Crystal  System  Method  Remark  Shortest bond length Si-Co [Å]  Longest bond length Si-Co [Å]  Shortest bond length Si-Si [Å]  Longest bond length Si-Si [Å]  Bond length Si-F (to the adsorbate) [Å]
clean Si-Co-Si trilayer-terminated CoSi2(111)  surface Si atom (bonded to 2 Co and 3 Si, and to F of the adsorbate; level with the adsorbate-free surface's top heavy atom) beside reacted F2 (split into 2 × F (on Si)), areal coverage of 0.91 per square nanometer  r2SCAN+rVV10  other products may be lower  2.22  2.25  2.55  2.60  1.60